DFT results

A (010)-oriented surface of Mg$_{2}$HgZnO$_{4}$ (space group #38) (film thickness 12.0 Å) was studied in r2SCAN meta-GGA, where its electron affinity χ equals 4.83 eV.
Within r2SCAN meta-GGA, Hf2NbTaTiC5 (space group Imm2) is found to have a calculated band-gap energy of 0.00 eV.